First-principles data

| Formula | Case | Functional | Remark | Reaction barrier [eV] |
|---|---|---|---|---|
| F/Si(110) at a coverage of one F on every top-layer Si atom | etch step (*Si)SiF3 + *Si-F → *Si-*Si + SiF4(g) (SiF4 leaving, with a neighbour's F; once the site has reacted with 2 F2), in-plane cell area of 1.25 nm² | HSE06-D3(BJ)//r²SCAN+rVV10 with a ωB97M-V cluster correction | r2SCAN+rVV10 missed its lab check on barriers; a higher saddle may lie on the way; the saddle covers only a later part of the step | 1.12 |